Calculated properties

| compound | space group | functional | density-of-states mass of the electrons [mₑ] | electron mass in the lightest direction [mₑ] | electron mass in the heaviest direction [mₑ] | electrons' distance to the next band at their edge [eV] | density-of-states mass of the holes [mₑ] | hole mass in the lightest direction [mₑ] |
|---|---|---|---|---|---|---|---|---|
| ZnInO(BO3) | C2/m | r²SCAN | 0.34 | 0.33 | 0.38 | 2.10 | 4.43 | 1.20 |